* zinc-blende gallium monophosphide (F-43m, #216), nearest-neighbor V_P–H_i pair, charge +1, spin 1/2, about Cs symmetry, nucleus: P with 4 Ga at 2.35 to 2.38 Å, 2.37 Å from the atom with the most spin, mean of 2 alike: HSE06 (remark: this charge is never the stable one; the isotropic part lacks core polarization) isotropic ³¹P hyperfine coupling constant 46.6 MHz, dipolar ³¹P hyperfine coupling T (A∥ = A_iso + 2T) 7.47 MHz
* 4H-SiC (P63mc), P on C's site next to vanadium (V, which isn't a vacancy) on Si's site, 4H polytype, charge +1, spin 1/2, on the quasi-cubic site of C and the quasi-cubic site of Si, about Cs symmetry, nucleus: P with 3 Si at 2.17 Å and 1 V at 2.31 Å, part of the defect, 2.31 Å from the atom with the most spin: r2SCAN on HSE06 geometries (remark: the isotropic part lacks core polarization) isotropic ³¹P hyperfine coupling constant -67.8 MHz, dipolar ³¹P hyperfine coupling T (A∥ = A_iso + 2T) -1.71 MHz
* zinc-blende indium monophosphide, nearest-neighbor N_P–P_In pair, charge +1, spin 1/2, about C3v symmetry, nucleus: P with 3 P at 2.26 Å, part of the defect, 3.23 Å from the atom with the most spin: r2SCAN on HSE06 geometries (remark: this charge is never the stable one; the isotropic part lacks core polarization) isotropic ³¹P hyperfine coupling constant 437 MHz, dipolar ³¹P hyperfine coupling T (A∥ = A_iso + 2T) 18.9 MHz
* zinc-blende SiGe (F-43m), P on Ge's site next to Sb on Si's site, an ordered alloy, charge +1, spin 1/2, about C3v symmetry, nucleus: P with 3 Si at 2.29 Å and 1 Sb at 2.76 Å, part of the defect and with the most spin: PBEsol on HSE06 geometries (remark: the isotropic part lacks core polarization; in a test radical the isotropic part was over 25% off the all-electron value) isotropic ³¹P hyperfine coupling constant 409 MHz, dipolar ³¹P hyperfine coupling T (A∥ = A_iso + 2T) 62.3 MHz
* alpha-quartz silicon(IV) oxide, nearest-neighbor P_Si–Zr_Si pair, charge 0, spin 1/2, about C1 symmetry, nucleus: P with 4 O at 1.58 to 1.73 Å, part of the defect and with the most spin: PBEsol on HSE06 geometries (remark: this charge is never the stable one; the isotropic part lacks core polarization; in a test radical the isotropic part was over 25% off the all-electron value) isotropic ³¹P hyperfine coupling constant 3179 MHz, dipolar ³¹P hyperfine coupling T (A∥ = A_iso + 2T) 133 MHz